DFT results

formula & space group & case & theory & remark & result & experiment \\
\hline
Rb2MoOBr5 & I4mm & tantalum-for-molybdenum substitution, 1 of 4 replaced & DFT (r2SCAN) & - & net spin moment of the cell 3 μB; largest spin moment on one atom 0.477 μB & - \\
Ba3Cu2Si4 & C2/m & (001) surface, 8.7 Å film & DFT-PBEsol & - & density of states within about 0.2 eV of the Fermi level 0.738 states/eV per atom & - \\
Zn$_{2}$TlRbSb$_{2}$ & P$\bar{3}$m1 & - & MS-B86bl & doubtful: it includes the strain energy of another functional's geometry & formation energy -0.17 eV per atom & - \\
Rh5AgIn4 & P4/mmm & (110) surface, 9.0 Å film & DFT-PBEsol & - & surface energy 1.47 J/m² & - \\
Au$_{2}$Pt$_{7}$Sr$_{3}$ & C2/m & - & DFT (r2SCAN) & - & lattice constant a 9.554 Å; lattice constant b 5.516 Å; lattice constant c 9.544 Å & - \\
(100) AlIn$_{2}$Sc$_{5}$ surface & I4/mmm & 4.5 Å film & DFT-PBEsol & - & density of states within about 0.2 eV of the Fermi level 1.537 states/eV per atom & - \\
ordered Ga$_{0.5}$Al$_{0.5}$Sb & Pmn2$_{1}$ & - & hybrid DFT (HSE06) & - & calculated band gap 1.06 eV & - \\
ordered Hf$_{0.25}$Zr$_{0.25}$Ti$_{0.5}$CuSi$_{2}$ & I4mm & - & PET-OMAD-S (machine-learned potential) & - & shear modulus (Hill average) 80.75 GPa; Young's modulus (Hill average) 200.9 GPa; highest zone-centre vibration of the computed cell 371.2 cm⁻¹; energy of mixing from ZrTiCu2Si4 and HfTiCu2Si4 in the P4mm structure 0.268 meV/atom; Poisson's ratio (Hill average) 0.244; longitudinal speed of sound in a polycrystal 6.205 km/s & - \\
Ni$_{2}$Ti$_{4}$O & Fd$\bar{3}$m & substitutional hafnium on the titanium site (Hf$_{\mathrm{Ti}}$) (16-fold site), 1 in 16 & DFT-PBEsol & - & lattice constant a 11.23 Å; mean distance from the doped site to its 2 nearest neighbours 2.165 Å; change in volume per atom 1.433 % & - \\
Sn$_{2}$In$_{3}$AgS$_{8}$ & R3m & substitutional phosphorus on the tin site (P$_{\mathrm{Sn}}$) (6-fold site), 1 in 4 & HISS & - & density of states within about 0.4 eV of the Fermi level 0.087 states/eV per atom & - \\
WNb$_{2}$CN$_{2}$ & P$\bar{6}$m2 & - & DFT-PBEsol & - & density of states within about 0.4 eV of the Fermi level 0.256 states/eV per atom & - \\
NbRhSi & Pnma & neutral Rh vacancy, 24-atom cell & DFT-PBEsol & - & density of states within about 0.4 eV of the Fermi level 0.496 states/eV per atom & - \\
CuRh$_{5}$Sc$_{2}$B$_{2}$ & P4/mbm & neutral copper on the rhodium site (Cu$_{\mathrm{Rh}}$) (4-fold site), 40-atom cell & DFT-PBEsol & - & density of states within about 0.4 eV of the Fermi level 0.470 states/eV per atom & - \\
ZnLi$_{2}$GeS$_{4}$ & Pc & substitutional silicon on the germanium site (Si$_{\mathrm{Ge}}$), 1 in 8 & DD-r2SCANH & - & calculated widest gap near the Fermi level 4.662 eV; calculated gap between filled and empty levels 4.662 eV & undoped ZnLi2GeS4 (β, monoclinic, Pc): band gap = 3.49 eV \\
Na2CaP2O7 & P-1 & neutral Na vacancy (4-fold site), 48-atom cell & DFT-PBEsol & - & net spin moment of the cell 1 μB; largest spin moment on one atom 0.090 μB & - \\
Rh$_{6}$ZrGe$_{4}$ & P$\bar{6}$m2 & - & r2SCAN-L & - & density of states within about 0.4 eV of the Fermi level 0.483 states/eV per atom & - \\
Mo$_{2}$Si & P$\bar{3}$1m & - & DFT (r2SCAN) & - & reflectance at 589 nm 54.97 %; refractive index at 589 nm 4.852; extinction coefficient at 589 nm 2.976; refractive index at 193 nm 1.241; extinction coefficient at 193 nm 2.606 & - \\
Pt$_{4}$Sr$_{3}$Ge$_{2}$ & C2/m & - & DFT (r2SCAN) & - & density of states within about 0.4 eV of the Fermi level 0.404 states/eV per atom & - \\
(100) InPt$_{2}$Sr$_{2}$ surface & C2/c & 14.9 Å film & DFT-PBEsol & - & work function 2.92 eV & - \\
Zr$_{3}$Sr$_{2}$O$_{8}$ & C2/m & substitutional hafnium on the zirconium site (Hf$_{\mathrm{Zr}}$) (site 2 of 2), 1 in 6 & GW (G0W0@r2SCAN) & - & calculated widest gap near the Fermi level 5.986 eV; calculated gap between filled and empty levels 5.986 eV & - \\
ZnW$_{2}$Ti$_{3}$ & - & thin film exposing the (110) face, about 9 Å thick & hybrid DFT (HSE06) & - & density of states within about 0.2 eV of the Fermi level 0.850 states/eV per atom & - \\
PtNiFe$_{2}$ & P4/mmm & - & MACE-MPA-0 (machine-learned potential) & - & energy of mixing from FePt and FeNi in the P4/mmm structure -11.77 meV/atom & - \\
Pb6SbSnS8 & P1 & dopants close together & WC & doubtful: it includes the strain energy of another functional's geometry & interaction energy of the pair (negative for attraction) 0.229 eV & - \\
AuSnTa$_{6}$ & Pm$\bar{3}$ & - & DFT (LDA) & - & density of states within about 0.4 eV of the Fermi level 1.203 states/eV per atom & - \\
Al$_{6}$As$_{5}$Sb & Pmm2 & substitutional silicon on the aluminum site (Si$_{\mathrm{Al}}$) (site 1 of 4), 1 in 12 & DFT-PBEsol & doubtful & substitution energy 1.53 eV & - \\
Al$_{2}$Cu$_{2}$AgPt$_{3}$ & Pmmm & neutral vacancy on the aluminum sublattice (V$_{\mathrm{Al}}$), 32-atom cell & DFT (r2SCAN) & - & density of states within about 0.4 eV of the Fermi level 0.238 states/eV per atom & - \\
Ga$_{5}$InTeSe$_{3}$S$_{2}$ & Cm & - & PBEsol+D3(BJ) & doubtful: it includes the strain energy of another functional's geometry & energy of mixing from InGa5TeSe5 and InGa5TeS5 in the Cm structure 1.268 meV/atom & - \\
W$_{3}$VCN$_{3}$ & P3m1 & - & DFT-PBEsol & - & elastic constant C33 787.6 GPa; elastic constant C44 170.1 GPa; Poisson's ratio (Hill average) 0.266; longitudinal speed of sound in a polycrystal 6.920 km/s; transverse speed of sound in a polycrystal 3.908 km/s; elastic Debye temperature 605.8 K & - \\
BaCoSi & P4/nmm & (100) surface, 3.9 Å film & DFT-PBEsol & - & surface energy 1.01 J/m² & - \\
ordered W$_{0.4}$Mo$_{0.6}$Se$_{2}$ & Cm & two-dimensional structure, 1 layer & r2SCAN+D3(BJ) & - & electron effective mass 0.46 electron masses & - \\
Ga2Al3 & R-3m & - & mBEEF & - & density of states within about 0.4 eV of the Fermi level 0.365 states/eV per atom & - \\
Fe$_{7}$Zr$_{6}$ & R$\bar{3}$m & - & DFT-PBEsol & - & bulk modulus 138 GPa & - \\